- diamond cubic Si, Co_i–Zn_Si complex, charge 0, spin 1/2, about Cs symmetry, nucleus: Si with 4 Si at 2.36 to 2.39 Å and 1 Co at 2.84 Å, 2.84 Å from the atom with the most spin: PBEsol on HSE06 geometries (remark: the ground state is unsure; may be spin-contaminated) net spin on the atom (in its Voronoi cell) 0.002 electrons
- α-Al2O3, La_Al–C_O complex, in its lowest form at each charge: r²SCAN (remark: its two charges lie on unlike sites or axes; not checked against measurements) transition level above valence band (0/-1) 3.56 eV, pressure coefficient of the transition level's height above the valence band (0/-1) 16 meV/GPa, pressure coefficient of the transition level's depth below the conduction band (0/-1) 34 meV/GPa
- gas-phase reaction Mo(N(CH3)2)4 + C6H5OH → Mo(OC6H5)(N(CH3)2)3 + HN(CH3)2, second reactant: a molecular model of a phenolic hydroxyl; surface modeled: an oxidised carbon mask, or a resist: ωB97X-D3(BJ) Mo-O distance (new bond in the first product) 1.93 Å, Mo-O Mayer bond order (new bond in the first product) 0.78, Hirshfeld charge on the Mo in the first product 0.67 e, H-N distance (new bond in the second product) 1.01 Å, H-N Mayer bond order (new bond in the second product) 0.98
- polar orthorhombic (Pca21) Hf0.5Zr0.5O2 with Sr on 3.12% of the cation sites and compensating vacancies on 1.56% of the O sites, (001) film at 0% biaxial strain, one quasi-random Zr16Hf15SrO63 cell, lowest unconstrained path found for polarization reversal in 32 formula units: LDA (remark: not checked against measurements) switching barrier 35.1 meV per formula unit
- rutile SnO2 (P42/mnm), Ga on Sn's site next to Ta on Sn's site, charge +1, spin 1/2, about Cs symmetry, nucleus: Sn with 6 O at 2.03 to 2.21 Å, 2.21 Å from the atom with the most spin: HSE (remark: the isotropic part lacks core polarization) principal ¹¹⁹Sn hyperfine value (smallest in size) 90.6 MHz, principal ¹¹⁹Sn hyperfine value (middle in size) 95.8 MHz, principal ¹¹⁹Sn hyperfine value (largest in size) 111 MHz
- Si vacancy near the interface of nitridated SiO2 with the polar faces of 4H-SiC, 3.8 Å into the 4H-SiC from interface 2, the C face, (000-1), of 4H-SiC against nitrided SiO2, at a site bonded to 4 C: HSE (remark: one site in one model; this method missed its lab check) transition level above valence band of amorphous SiO2 (-2/-3) 5.14 eV, transition level below conduction band of amorphous SiO2 (-2/-3) 2.33 eV
- α-cristobalite SiO2(101) with 4.9 single silanols per nm², Cl atom (in Cl2H2O2V; bonded to V) of the adsorbed product of the step O-VOCl2* + H2O → O-VCl2(OH)2* (earlier: VOCl3 binds at O-H and loses Cl as HCl), coverage 0.61 per nm²: PBEsol ΔSCF on r2SCAN+rVV10 geometries (remark: its lab check passed, but had no case like this; the product may have lower forms) core-level Cl 2p3/2 binding energy (from the vacuum level of the adsorbate-free surface, calibrated to one measured line) 205.15 eV
- insertion channel of the gas-phase GeH2 + SnCl2 reaction leading to Sn(GeH2Cl)Cl: PBE0-D3(BJ)//ωB97X-D3(BJ) (remark: the bond is only partly broken in the product) reaction enthalpy at 298 K -153.3 kJ/mol